Compound & Method & Longest Zr–neighbour distance in the first coordination sphere [Å] \\
\hline
polar orthorhombic ZrO₂ & PBEsol & 2.250 \\